Within hybrid DFT (HSE06), the (010) face of Sn$_{6}$Au$_{2}$NiPd (P2$_{1}$/c) (12.8 Å thick) is found to have an average DOS within approximately ±0.2 eV of the Fermi level of 0.317 states/eV per atom.
A thin (010)-oriented layer of Ag$_{2}$Ba$_{4}$N (thickness ≈ 12 Å, indices referred to the ordered cell, Pb substituted for the outermost Ba) was studied in DFT (r2SCAN), where its average DOS within approximately ±0.2 eV of the Fermi level equals 0.690 states/eV per atom.
Within rev-vdW-DF2, Cu$_{2}$CeSi$_{2}$ (I4/mmm) is found to have an average DOS within approximately ±0.2 eV of the Fermi level of 1.647 states/eV per atom.
The (11$\bar{2}$0) face of Ti$_{4}$SiC$_{2}$As (P$\bar{6}$m2) (6.2 Å thick) was studied in vdW-DF3-opt1, where its average DOS within approximately ±0.2 eV of the Fermi level equals 0.601 states/eV per atom.
Within BEEF-vdW, Bi$_{3}$Sb$_{2}$Te$_{2}$ (C2/m) is found to have an average DOS within approximately ±0.2 eV of the Fermi level of 0.308 states/eV per atom.
Ba3CaMg (Cmcm) was studied in r2SCAN+SOC, where its average DOS within approximately ±0.2 eV of the Fermi level equals 1.439 states/eV per atom.
The (010) face of BiAu (Fddd) (9.1 Å thick) was studied in DFT (PBEsol) (remark: doubtful), where its average DOS within approximately ±0.2 eV of the Fermi level equals 0.489 states/eV per atom.
The (100) face of Mo$_{2}$TiZr$_{3}$N$_{6}$ (C2/m) (15.5 Å thick) was studied in hybrid DFT (HSE06), where its average DOS within approximately ±0.2 eV of the Fermi level equals 0.409 states/eV per atom.
The (100) face of NbYAsO (P4/nmm) (9.8 Å thick) was studied in HISS, where its average DOS within approximately ±0.2 eV of the Fermi level equals 0.323 states/eV per atom.
Within DFT-LDA, PdSr$_{2}$Ba$_{3}$ (Immm) is found to have an average DOS within approximately ±0.2 eV of the Fermi level of 1.008 states/eV per atom.
Within OFR2, Ta2CrS5Se (Cm) is found to have an average DOS within approximately ±0.2 eV of the Fermi level of 0.404 states/eV per atom, a spin polarization near E$_{F}$ of -99.69 % and a largest local spin magnetic moment μ$_{spin}$ of 2.066 μ_B.
Within DFT (r2SCAN), the (100) face of Ni$_{2}$YbSi$_{2}$ (I4/mmm) (3.9 Å thick) (remark: doubtful) is found to have an average DOS within approximately ±0.2 eV of the Fermi level of 1.437 states/eV per atom.
Within hybrid DFT (HSE06), the (0001) face of Co$_{3}$Ta (P6$_{3}$/mmc) (8.2 Å thick) is found to have an average DOS within approximately ±0.2 eV of the Fermi level of 0.163 states/eV per atom, a spin polarization near E$_{F}$ of -33.87 % and a largest local spin magnetic moment μ$_{spin}$ of 1.595 μ_B.
The (100) surface of Ti2WSi2 (P4/mbm) (9.7 Å film) was studied in hybrid DFT (HSE06), where its average DOS within approximately ±0.2 eV of the Fermi level equals 0.571 states/eV per atom.
A thin (010)-oriented layer of Al$_{3}$Au$_{2}$NiZrSc$_{2}$ (thickness ≈ 12 Å, indexed as {10-10} in the underlying hexagonal cell, Cu substituted for the outermost Au) was studied in HSE12s, where its average DOS within approximately ±0.2 eV of the Fermi level equals 0.497 states/eV per atom.
Within r2SCAN+SOC, the (11$\bar{2}$0) face of CuAuY$_{2}$Si$_{2}$ (P$\bar{6}$m2) (8.3 Å thick) (remark: doubtful) is found to have an average DOS within approximately ±0.2 eV of the Fermi level of 0.233 states/eV per atom.